Simulation summary

According to GGA-PBEsol, trigonal CaGa2Si2 (P-3m1) (remark: doubtful) has a bare c-axis plasma frequency ωp,c of 2.653 eV.